{"formula": "LuSi", "sg": "Cmcm", "xc": "revPBE", "volume [Å^3/atom]": 20.4}